PET-OMat-S (machine-learned potential) gives a (110) slab of SrGeN$_2$ (space group No. 122) (8.0 Å film) a surface energy of 0.96 J m⁻². r2SCAN meta-GGA predicts that the (11-20) surface of YZnAsO (space group R-3m) (3.9 Å film) has a surface energy of 0.84 J m⁻². TM gives a (100) slab of Fe$_2$Co$_3$Ni$_2$ (space group No. 12) (3.8 Å film) (remark: doubtful: it includes the strain energy of another functional's geometry) a surface energy of 3.10 J m⁻². r2SCAN+SOC gives a (11-20) slab of BaThSb$_2$ (space group No. 166) (9.2 Å film) (remark: doubtful: it includes the strain energy of another functional's geometry) a surface energy of 0.82 J m⁻². SevenNet-l3i5 (machine-learned potential) gives a (100) slab of K$_2$MgGeS$_4$ (space group No. 5) (3.5 Å film) a surface energy of 0.30 J m⁻². r2SCAN meta-GGA gives a (0001) slab of InSn$_3$ (space group No. 194) (5.5 Å film) a surface energy of 0.24 J m⁻². HSE06 hybrid DFT predicts that a (110) slab of WIr$_2$In (space group No. 123) (16.1 Å film) (remark: doubtful: it includes the strain energy of another functional's geometry) has a surface energy of 2.34 J m⁻². PET-OMat-S (machine-learned potential) gives a (10-10) slab of YRhIn (space group No. 189) (6.4 Å film) a surface energy of 1.14 J m⁻². HISS predicts that a (110) slab of ordered TaW$_{0.2}$Mo$_{0.8}$ (space group No. 123) (4.5 Å film) (remark: doubtful: it includes the strain energy of another functional's geometry) has a surface energy of 3.29 J m⁻². DFT (PBEsol) predicts that the (001) surface of Ba2HfO4 (space group I4/mmm) (13.3 Å film) has a surface energy of 0.56 J m⁻². r2SCAN meta-GGA predicts that a (110) slab of Zr$_4$NbZn$_5$ (space group No. 123) (4.8 Å film) has a surface energy of 1.82 J m⁻². EAM (force field) predicts that a (10-10) slab of Au$_5$Cu (space group No. 189) (4.2 Å film) has a surface energy of 1.26 J m⁻².